{"compound": "Al8 Nb3 Ti1", "space_group": "I4/mmm", "method": "r²SCAN", "K0 [GPa]": 136}
{"compound": "O5 Pt1 Si1 Sr1", "space_group": "C2/c", "method": "r²SCAN", "calculated density [g/cc]": 6.57, "energy of cohesion [eV/atom]": 5.50}
{"compound": "As2 Ba8 S5", "space_group": "I4/mmm", "method": "r2SCAN+rVV10", "calculated density [g/cc]": 4.27, "decomposition energy (negative if stable) [meV per atom]": 127, "energy of cohesion [eV/atom]": 4.58, "total DOS at the Fermi energy [per eV per atom]": 0.22}
{"compound": "Al1 Li4 Mg2 Mn2 O12 Sc3", "space_group": "C2", "system": "compare: mixture", "method": "BEEF-vdW", "BEEF-vdW formation energy [eV/atom]": -2.642, "BEEF-vdW ensemble spread in E_form [eV/atom]": 0.315, "ensemble error estimate for the energy with respect to the mixture of competing phases [meV per atom]": 4, "fraction of ensemble samples in which its formation from the competing phases is energetically favourable [%]": 0.00}
{"compound": "Ge1 Si1 Zr1", "space_group": "Cmcm", "system": "(130) face", "method": "GGA-PBEsol", "electron work function [eV]": 4.2}
{"compound": "ordered Cd0.75Zn0.25Te", "space_group": "Pmn2_1", "system": "(120) face", "method": "r2SCAN+rVV10", "surface energy [J/m2]": 0.3}
{"compound": "BaSr2SiO5", "space_group": "I4/mcm", "method": "r²SCAN", "magnetization M [Bohr magnetons per atom]": 0.0}
{"compound": "Al1 Fe2 Pt3", "space_group": "C2/m", "system": "(100) face", "method": "r²SCAN", "electron work function [eV]": 4.2}
{"compound": "P8 Pt3 Rh1", "space_group": "R-3", "method": "r²SCAN", "theoretical energy band gap [eV]": 0.0}
{"compound": "Tl4PbCdV6O24", "space_group": "C2/m", "method": "r2SCAN+U", "modulus of rigidity [GPa]": 31, "modulus of elasticity in tension [GPa]": 82}
{"compound": "Cu4 Ge2 Pd1 Rh4 Zn7", "space_group": "P4/mmm", "system": "(109) face", "method": "r²SCAN", "remark": "on (109), nearest to Rh", "H2 dissociation barrier starting from the gas-phase molecule at the r2SCAN level [eV]": 0.08}
{"compound": "AgInSi2O6", "space_group": "C2/c", "method": "the study of doping limits (r2SCAN, against HSE06's band edges)", "p-type dopability limit above the valence band edge [eV]": 0.22, "E_CBM − E_pin for n-type doping [eV]": 1.88}
{"compound": "As2 C2 Zr3", "space_group": "R-3m", "method": "r²SCAN", "magnetization M [Bohr magnetons per atom]": 0.0}
{"compound": "Ca2HfO4", "space_group": "Pmc21", "system": "compare: mixture", "method": "RPBE", "RPBE equilibrium volume [Å^3/atom]": 14.53, "RPBE enthalpy of formation ΔHf at 0 K [eV/atom]": -3.016}
{"compound": "W2Re", "space_group": "C2/m", "method": "r²SCAN", "formation enthalpy [eV/atom]": 0.1}
{"compound": "CuPt-type PtAg", "system": "(0001) face", "method": "learned potential, on a structure that it relaxed and DFT didn't", "E_ads(O) from an ML potential on its own relaxed geometry without DFT relaxation [eV]": 1.49, "OH adsorption energy E_ads by machine-learned force field (MLFF-optimised geometry, not re-optimised with DFT) [eV]": 0.77, "adsorption energy difference (O minus OH) from a machine-learning interatomic potential at its own optimized geometry without DFT reoptimization [eV]": 0.73}